Simulation summary

crystal  space group  case  method  remark  result
anatase TiO2  I41/amd  Mg at the Ti position adjacent to N at the O position (Mg(Ti)–N(O))  HSE  Mg_Ti–N_O(+5) has rearranged away from the named sites; Mg_Ti–N_O(+5) may not be converged; the host may rearrange around Mg_Ti(+2); the host may rearrange around N_O(+7); N_O(+7) may not be converged  binding energy (positive if they attract) (Fermi level at the host's own trapped hole's level) 1.13 eV
InGaZnO4  P2/m  Al at the Ga position adjacent to a Zn-site vacancy (Al(Ga)–V(Zn)), ordered arrangement of the alloy atoms  HSE  the host may rearrange around Al_Ga–v_Zn(0); Al_Ga–v_Zn can rearrange into a lower defect; the host may rearrange around v_Zn(0)  binding energy (positive if they attract) (between neutral defects) 0.04 eV
CaF2  Fm-3m  O on F's site next to a vacancy of Ca  r²SCAN  O_F–v_Ca can rearrange into a lower defect; the host may rearrange around O_F(+1); the host may rearrange around v_Ca(+1); a lower state of v_Ca(+1) may be missing  binding energy (positive if they attract) (O_F(+1) + v_Ca(+1) → O_F–v_Ca(+2)) 2.56 eV
α-Al2O3  R-3c  Ca at the Al position adjacent to an Al-site vacancy (Ca(Al)–V(Al))  HSE  Ca_Al–v_Al(0) can rearrange into a lower defect; Ca_Al–v_Al can rearrange into a lower defect; the host may rearrange around v_Al(+1); v_Al can rearrange into a lower defect  binding energy (positive if they attract) (Ca_Al(-1) + v_Al(+1) → Ca_Al–v_Al(0)) 1.53 eV